DFT results

Task: estimate the HSE06 result for a Ti_Si center in 4H-carborundum (space group P6₃mc) (4H polytype, charge -1, spin 1/2, on the quasi-cubic site of Si, about C1 symmetry, nucleus: C with 3 Si at 1.84 to 1.85 Å and 1 Ti at 2.12 Å, 2.12 Å from the atom with the most spin) (remark: not fully relaxed; sensitive to the k-mesh).
Answer: ¹³C hyperfine tensor eigenvalue with the smallest absolute value -13.0 MHz, middle principal component of the carbon-13 HFC tensor (ordered by magnitude) -13.3 MHz, principal ¹³C hyperfine coupling constant of largest magnitude -15.7 MHz and core-polarization correction to the ¹³C Fermi-contact hyperfine coupling 1.33 MHz

Task: estimate the HSE06 result for a Nᵢ center in diamond (carbon) (charge 0, spin 1/2, about C2v symmetry, nucleus: C with 4 C at 1.52 to 1.55 Å, 2.47 Å from the atom with the most spin, mean of 2 alike).
Answer: ¹³C hyperfine tensor eigenvalue with the smallest absolute value 8.88 MHz, middle principal component of the carbon-13 HFC tensor (ordered by magnitude) 8.98 MHz, principal ¹³C hyperfine coupling constant of largest magnitude 12.4 MHz and core-polarization correction to the ¹³C Fermi-contact hyperfine coupling 0.25 MHz